First-principles data

## orthorhombic AgC6F5 (pentafluorophenylsilver) [Cmcm, No. 63]
r²SCAN+rVV10 results
E_f: -0.67 eV per atom